First-principles data

gas-phase dissociative electron attachment e⁻ + Nb(SiMe3)Cl4 → NbCl4⁻ + SiMe3 | ωB97M-V//ωB97X-D3(BJ) (remark: not checked against measurements) | thermochemical reaction threshold ΔE(0 K) -1.07 eV
Si0.5Ge0.5(100)-(2×1), with one F on each dimer atom, etch step (*Ge)(*Si)GeF2 + F2(g) → (*Si)GeF3 + *GeF (F2 breaking the Ge-Ge back bond; once the site has reacted with 1 F2), at the Ge that starts bonded to F at 1.72, F at 1.78, Si at 2.40 and Ge at 2.43 Å, whose 2.43 Å bond breaks, 1.22 nm² cell | r2SCAN+rVV10 (remark: one random arrangement of the alloy) | new Ge-F bond length in the product, shorter of two 1.77 Å | d(Ge-F) of the newly formed bond in the product, longer of two 1.86 Å
H2O(ads) on Ni2Al3(10-11) with Al termination | detailed balance with unit sticking on optB88-vdW//rev-vdW-DF2 (remark: the same calculation in rev-vdW-DF2 missed its lab check on binding energies) | log₁₀ of the desorption rate coefficient in s⁻¹ at 200 °C 7.9 | log₁₀ of the desorption rate coefficient in s⁻¹ at 300 °C 9.1 | log₁₀ of the desorption rate coefficient in s⁻¹ at 400 °C 9.9
polar Pca2₁ phase of HfO2 with 3.12 cat.% Al and 3.12 cat.% V, zero external stress, single Hf30AlVO64 SQS cell, concerted ferroelectric switching by O migration across the cation layers via Pbcm | GGA-PBEsol (remark: the same calculation in r2SCAN+rVV10 missed its lab check; real films switch at far lower fields) | Ec,int from the path's maximum slope, forward direction 15.6 MV/cm | intrinsic coercive field from max. dE/dP along the path, backward switching 15.8 MV/cm